Calculated properties

ferroelectric orthorhombic hafnium oxide, -3% axial strain along [010] at fixed cross-section
functional: vdW-DF
total energy per atom referenced to zero strain: 12.14 meV atom⁻¹
σ (uniaxial, tension positive): -11.01 GPa

HgBe3S2Se2 (space group #25), biaxial ε∥ = -1.6%, (001) plane
functional: LAK
total energy per atom referenced to zero strain: 3.848 meV atom⁻¹
mean in-plane stress σ∥ (positive = tensile): -2.054 GPa

CdSnSiO5 (space group C2/c), -2.4% uniaxial strain along [001], other dimensions held
functional: PBEsol
total energy per atom referenced to zero strain: 4.463 meV atom⁻¹
σ (uniaxial, tension positive): -4.967 GPa

chalcostibite copper antimony disulfide (space group #62), ε_biax = -1.5% in the (001) plane, all other strains zero
functional: PBEsol
total energy per atom referenced to zero strain: 4.263 meV atom⁻¹
mean in-plane stress σ∥ (positive = tensile): -2.367 GPa